Crystal  Method  Energy from the start [eV]
Si: silicon with 1 C, 2 O and 1 H added, and 1 Si removed, structure 6a1e96  Ours   (PBEsol)  -1.43